DFT results

r²SCAN+rVV10 predicts that an Ir(111) contact to ML WSSe (S side down) has an energy per unit area to separate the interface into unrelaxed slabs of 1.108 J m-2, a monolayer–substrate separation of 2.387 Å, a contact work function of 5.636 eV and a vacuum level shift on adding the 2D layer of -1.525 eV.
r²SCAN+rVV10 predicts that fcc Ni(111) on top of monoclinic MoTe$_{2}$(001) has a work of separation (WoS) of 1.49 J m-2, a shortest nearest-neighbor distance across the interface of 2.46 Å and a contact potential difference V$_{CPD}$ of 0.35 eV.